Computed values

Ga3PAs2 [#186] (+1.6% biaxial strain in the (10-10) plane, other dimensions held) was studied in GFN1-xTB (tight binding), where its strain energy equals 5.285 meV/atom and its ⟨σ_∥⟩ (tension positive) equals 2.176 GPa.

ordered MgSn0.5Si0.5O3 [#146] was studied in rigid-ion Morse (force field), where its second-order elastic constant C44 equals 51.61 GPa, its Poisson's ratio from the Hill-averaged bulk and shear moduli equals 0.302, its longitudinal sound speed in the polycrystalline material equals 7.477 km s⁻¹, its transverse acoustic velocity v_T in polycrystalline form equals 3.980 km s⁻¹ and its θ_D from elastic constants equals 608.2 K.

Within DFT-PBEsol, face-centered cubic Ni is found to have a mean density of states in a window of roughly ±0.2 eV centred on E_F of 1.663 states/eV per atom, a ⟨v_F⟩ of 2.838 10⁵ m/s, a spin polarisation of the electronic states near the Fermi level of -79.33 %, a G_VRH of 106.6 GPa, a VRH-averaged elastic modulus E of 276.5 GPa and a second-order elastic constant C11 of 315.9 GPa. Experimentally, it has a shear modulus of 80 GPa, a Young's modulus of 210 GPa (298 K) and a C11 of 245 GPa (single crystal, 300 K).

Within DFT-PBE, ordered In0.5Al0.5AsN2 [#115] is found to have a density of 5.172 g/cm³, a ⟨d_NN⟩ of 2.062 angstrom, a cell parameter a of 3.585 angstrom, a lattice parameter c of 8.684 angstrom and a mean As-site bond distance (CN = 4) of 2.090 angstrom.

ordered Ti0.5Hf0.5RuN [#99] was studied in PET-OMat-S (machine-learned potential), where its ΔE_f equals 0.02 eV atom⁻¹.

tantalum aluminum carbide (Ta3Al3C5) [#194] (-0.5% uniaxial strain along [1-100]) was studied in MACE-MPA-0 (machine-learned potential), where its strain energy equals 0.342 meV/atom and its uniaxial normal stress (compression negative) equals -1.938 GPa.

chromium titanium tantalum nitride (CrTiTaN3) [#156] was studied in PET-OMat-S (machine-learned potential), where its mean atomic volume equals 9.7 Å³/atom.

Zr2AlN MAX phase (+2% biaxial strain in the (0001) plane) was studied in revPBE, where its mean density of states in a window of roughly ±0.2 eV centred on E_F equals 0.398 states/eV per atom.

A 2D sheet of vanadium niobium telluride (VNbTe4) was studied in DFT (LDA), where its spin polarisation of the electronic states near the Fermi level equals -3.52 % and its highest spin moment of any atom equals 0.742 μB.

A 2D sheet of BiSb3Se4Te2 (+0.8% biaxial strain in its plane) was studied in DFT-PBEsol, where its electron affinity equals 4.97 eV.

Cd3SeTe2 [Cm] (Cm order with 39% unlike pairs) was studied in DFT-PBEsol, where its ΔE_f equals -0.43 eV atom⁻¹.

Within SevenNet-l3i5 (machine-learned potential), MnSnO3 [R3c] (remark: without LO-TO splitting) is found to have a highest-frequency Γ mode without LO–TO splitting of 627 cm-1.

Within PET-OMAD-S (machine-learned potential), lead zirconium tin oxide (Pb2ZrSnO6) [#38] is found to have a mean atomic volume of 14.0 Å³/atom.

2H-ScCuO2 (+1.6% biaxial strain in the (0001) plane) was studied in DFT-PBE, where its perpendicular strain ε_⊥ along the (0001) normal equals -0.856 %.

FeCoAl2 [Fm-3m] was studied in PW91, where its ⟨v_F⟩ equals 3.136 10⁵ m/s.

TiSi2NbC4 [#156] was studied in PET-OMAD-S (machine-learned potential), where its mean atomic volume equals 11.9 Å³/atom.